DFT results

We ran DFT-PBE on Al substituting for Si (site 2 of 2) in Si3As4 (P31c) (1 in 12) (remark: doubtful: it includes the strain energy of another functional's geometry) and found that its substitution energy E$_{sub}$ is -0.69 eV. When the point defect Ge$_{Pb}$ in SiPb (P6$_{3}$mc) (1 in 18) is calculated with revTPSS (remark: doubtful: it includes the strain energy of another functional's geometry), the substitution energy E$_{sub}$ is -0.77 eV.